| formula | system | functional | remark | result |
|---|---|---|---|---|
| bare copper(111) | reaction Hf(NMe2)4 → Hf(NMe2)3* + NMe2* (Hf(NMe2)4 = tetrakis(dimethylamido)hafnium) at a full inhibitor layer of benzotriazole (bound by benzotriazole → C6H4N3* + ½ H2; 4.7 per nm²), less one molecule per cell,, 1.48 nm² cell, gas at 10 Pa | transition-state theory on optB88-vdW//r2SCAN+rVV10 | not checked against measurements; from a constrained structure, not a true saddle; the final products' energy is unknown; the inhibitors move aside, over an unknown barrier; with estimated vibrations | log10 of the net rate per site in s⁻¹, ignoring competing reactions (150 °C) -30.9; log10 of the net rate per site in s⁻¹, ignoring competing reactions (250 °C) -26.1; log10 of the net rate per site in s⁻¹, ignoring competing reactions (350 °C) -22.7 |
| amorphous WO3 slab with a surface OH density of 4.1 per nm², modeling the native oxide on tungsten | reaction butanal → C4H7O* + H* (as an enolate), 1.46 nm² cell, gas at 10 Pa | transition-state theory on optB88-vdW//r2SCAN+rVV10 | r2SCAN+rVV10 missed its lab check on sticking probabilities; a lower path may exist; one patch of a glass that a learned potential made; the product can fall back, so it assumes a further step that takes 1 s; with estimated vibrations | log10 of the net rate per site in s⁻¹, ignoring competing reactions (150 °C) -12.4; log10 of the net rate per site in s⁻¹, ignoring competing reactions (250 °C) -12.7; log10 of the net rate per site in s⁻¹, ignoring competing reactions (350 °C) -13.0; log10 of the net rate per site in s⁻¹, ignoring competing reactions (450 °C) -13.3 |
| non-crystalline TiO2 with 4.1 surface OH groups per square nanometer | reaction O-[C6H11]* + HfCl4 → O-HfCl3* + [C6H11]Cl at a full inhibitor layer of 3-hexyne (bound by hexyne + H* → C6H11*; 2.7 per nm²), 1.46 nm² cell, gas at 10 Pa | transition-state theory on optB88-vdW//r2SCAN+rVV10 | not checked against measurements; an unconfirmed saddle; one patch of a glass that a learned potential made; with estimated vibrations | log10 of the net rate per site in s⁻¹, ignoring competing reactions (150 °C) -10.9; log10 of the net rate per site in s⁻¹, ignoring competing reactions (250 °C) -6.3; log10 of the net rate per site in s⁻¹, ignoring competing reactions (350 °C) -3.2 |
| amorphous Si3N4 with 4.3 NH2 and 4.3 NH per nm² | reaction NH2* + Hhfac → hfac* + NH3 (Hhfac = hexafluoroacetylacetone (enol)), 1.16 nm² cell, gas at 10 Pa | transition-state theory on optB88-vdW//r2SCAN+rVV10 | r2SCAN+rVV10 missed its lab check on sticking probabilities; a lower path may exist; its edge-sharing tetrahedra may be unusually reactive; one patch of a glass that a learned potential made; the slab has a lower form | log10 of the net rate per site in s⁻¹, ignoring competing reactions (150 °C) -0.2; log10 of the net rate per site in s⁻¹, ignoring competing reactions (250 °C) -0.4; log10 of the net rate per site in s⁻¹, ignoring competing reactions (350 °C) -0.6; log10 of the net rate per site in s⁻¹, ignoring competing reactions (450 °C) -0.6 |
| non-crystalline SiO2 with 4.1 surface OH groups per square nanometer | reaction O-[C3H9Si]* + MoOF4 → O-MoOF3* + [C3H9Si]F at a full inhibitor layer of (dimethylamino)trimethylsilane (bound by SiMe3(NMe2) + H* → SiC3H9* + C2H7N; 2.8 per nm²), 1.45 nm² cell, gas at 10 Pa | transition-state theory on r2SCAN+rVV10 | not checked against measurements; an unconfirmed saddle; one patch of a glass that a learned potential made; the separated products may be too high; the slab has a lower form; with estimated vibrations | log10 of the net rate per site in s⁻¹, ignoring competing reactions (250 °C) -7.0; log10 of the net rate per site in s⁻¹, ignoring competing reactions (400 °C) -5.6; log10 of the net rate per site in s⁻¹, ignoring competing reactions (550 °C) -4.7 |
| bare molybdenum(110) | reaction Ru(tmm)(CO)3 → C7H5O3Ru* + H* (by C-H scission; Ru(tmm)(CO)3 = tricarbonyl(trimethylenemethane)ruthenium), 1.12 nm² cell, gas at 10 Pa | transition-state theory on optB88-vdW//r2SCAN+rVV10 | r2SCAN+rVV10 missed its lab check on sticking probabilities; assumes that the H is carried off; the adsorbed molecule has a nearly broken bond; with estimated vibrations | log10 of the net rate per site in s⁻¹, ignoring competing reactions (150 °C) 4.2; log10 of the net rate per site in s⁻¹, ignoring competing reactions (250 °C) 4.2; log10 of the net rate per site in s⁻¹, ignoring competing reactions (350 °C) 4.1; log10 of the net rate per site in s⁻¹, ignoring competing reactions (450 °C) 4.1 |
| non-crystalline Al2O3 with 7.2 surface OH groups per square nanometer | reaction C3H7Cl2OSi* + H2 → C3H8Cl2OSi + H* at a full inhibitor layer of trichloro(propyl)silane (bound by Si(nPr)Cl3 + H* → SiC3H7Cl2* + HCl; 2.7 per nm²), 1.11 nm² cell, gas at 10 Pa | transition-state theory on optB88-vdW//r2SCAN+rVV10 | r2SCAN+rVV10 missed its lab check on layers' densities and losses; one patch of a glass that a learned potential made; the loss may only thin the layer; the slab has a lower form; with estimated vibrations | log10 of the net rate per site in s⁻¹, ignoring competing reactions (150 °C) -24.3; log10 of the net rate per site in s⁻¹, ignoring competing reactions (250 °C) -19.3; log10 of the net rate per site in s⁻¹, ignoring competing reactions (350 °C) -16.0; log10 of the net rate per site in s⁻¹, ignoring competing reactions (450 °C) -13.5 |
| (0001) face of ruthenium with atomic oxygen adsorbed in one of every four hcp hollows (2×2 periodicity) | reaction RuCp2 → C10H9Ru* + H* (by C-H scission, on the surface's metal atoms; RuCp2 = bis(cyclopentadienyl)ruthenium), 1.01 nm² cell, gas at 10 Pa | transition-state theory on optB88-vdW//r2SCAN+rVV10 | r2SCAN+rVV10 missed its lab check on sticking probabilities; assumes that the H is carried off | log10 of the net rate per site in s⁻¹, ignoring competing reactions (150 °C) 4.2; log10 of the net rate per site in s⁻¹, ignoring competing reactions (250 °C) 4.2; log10 of the net rate per site in s⁻¹, ignoring competing reactions (350 °C) 4.1; log10 of the net rate per site in s⁻¹, ignoring competing reactions (450 °C) 4.0 |